- amorphous ZrO2 on amorphous Al2O3, Zr atom (bonded to 5 O at 2.00 to 2.13 Å; 2.4 Å from the defect's centre; 0.4 Å into the amorphous ZrO2 from the interface) at an O vacancy (charge 0; 2.0 Å into the amorphous Al2O3 from the interface) in a stack: HSE (remark: one small model of the interface) ground-state intrinsic atomic orbital charge q_IAO of Zr 1.55 e